Q: What does SevenNet-l3i5 (machine-learned potential) give for AlSr5Zn4 [P4/mmm] (remark: without LO-TO splitting)?
A: The highest zone-center phonon frequency is 145 cm⁻¹.

Task: estimate the DFT-PBE result for BiKS2 [R-3m] (at the lattice parameters of TlBiS2) (remark: without LO-TO splitting).
Answer: highest zone-center phonon frequency 244 cm⁻¹

Task: estimate the WC result for Ag2AlCo [P4/mmm] (at p = 6 GPa) (remark: doubtful).
Answer: density of states within about 0.2 eV of the Fermi level 0.553 states/eV per atom

Q: What does HSEsol give for MgMnO2 [C2/m]?
A: The net magnetic moment is 0.0 μB per atom.

Task: estimate the r2SCAN+D3(BJ) result for GaIn3Se4 [P3m1] ([0001] axis strained by +1%, remaining dimensions unchanged).
Answer: mean electron effective mass 0.12 electron masses

Q: What does DFT (LDA) give for CoMoSi [P-62m] (-0.75% strain applied along the [11-20] axis)?
A: The density of states within about 0.2 eV of the Fermi level is 1.168 states/eV per atom.

Q: What does DFT-r2SCAN give for MoAl [Cmmm] (remark: without LO-TO splitting)?
A: The highest zone-center phonon frequency is 368 cm⁻¹.

Q: What does PBE+D3(BJ) give for IrO4Pt [P-3m1] ((0001)-plane biaxial strain: +1.6%, cell clamped out of plane)?
A: The density of states within about 0.2 eV of the Fermi level is 0.466 states/eV per atom and the mean in-plane stress, positive in tension is 6.991 GPa.

Task: estimate the DFT (LDA) result for Al3SbAs2 [P3m1] (-4.5% biaxial strain in the (0001) plane, other dimensions held).
Answer: computed smallest direct gap 1.090 eV

Q: What does PET-OMat-S (machine-learned potential) give for PbSn9 [C2]?
A: The formation energy is 0.0 eV per atom.

Q: What does PET-OMAD-S+D3(BJ) (machine-learned potential) give for GaInN2 [P3m1] (+1.2% strain applied along the [0001] axis)?
A: The volume is 13 Å³ per atom.

As measured, unstrained BaTiO3 (Pm-3m) has a band gap of 3.41 eV (thermal gap from high-temperature equilibrium conductivity (above 600 C), conductivity minimum vs PO2).
Task: estimate the r2SCANh result for cubic BaTiO3 [Pm-3m] (+1.6% biaxial strain in the (001) plane).
Answer: computed smallest direct gap 2.983 eV